{"formula": "additional lanthanum atom in the amorphous La2Si2O7 matrix", "case": "q = +2, ensemble mean over amorphous models, lowest-energy site in each", "xc": "r2SCAN meta-GGA", "remark": "a learned potential made the glass; charge or spin leaves the guest in some cells", "La Bader charge [e]": 2.09, "total magnetic moment [μ_B]": 1}